DFT results

According to HSE06, the (100) surface plane of tetragonal ReCr2O6 (rhenium chromium oxide) [P42/mnm, no. 136] (9.0 Å thick layer) (remark: doubtful: the cells may be in different spin or electronic states, so their differences needn't come from the stated change) has an EA of 6.0 eV. At the HSE12s level, a sheet of NbSe2IBr [P-1] (4 layers) shows an EA of 3.9 eV. At the HSE06 level, the (100) surface plane of tetragonal PbSnSe2 (lead tin selenide) [P4/nmm, no. 129] (8.5 Å thick layer) shows an EA of 3.5 eV. At the r²SCAN level, the (010) surface of BaAgBiSe3 [P21/m] (6.4 Å film) shows an EA of 3.5 eV. At the HISS level, the tetragonal Ba2 Cl1 In1 O3(100) surface [P4/nmm, no. 129] (6.3 Å thick layer) shows an EA of 2.2 eV. According to HISS+SOC, the rhombohedral Cd4 S3 Te1(11-20) surface [R3m, no. 160] (10.6 Å thick layer) has an EA of 3.9 eV. According to r²SCAN, a (100) film of B2 Ba2 Cd1 O6 (ca. 8 Å thick, outermost barium exchanged for strontium) has an EA of 1.7 eV. At the LDA level, the orthorhombic Ga1 In1 N1 Sb1(100) surface [Pmn21, no. 31] (5.7 Å thick layer) shows an EA of 4.6 eV. At the GGA-PBEsol level, a Si atom occupying a C lattice site (Si_C) in a sheet of CoC4N2H4Cl2 (1 in every 8 substituted) (remark: doubtful: the cell isn't fully relaxed) shows an EA of 4.1 eV. According to HSE06, the orthorhombic Ge2 Si1(100) surface [Cmc21, no. 36] (11.8 Å thick hydrogen-passivated film) has an EA of 3.1 eV. At the GGA-PBEsol level, the (001) surface plane of orthorhombic Ba5P4 (barium phosphide) [Cmce, no. 64] (4.2 Å thick layer) shows an EA of 1.6 eV. At the HSE12 level, a sheet of monoclinic Mo2 Se1 Te3 [P2/m, no. 10] (1L) (remark: doubtful) shows an EA of 3.5 eV.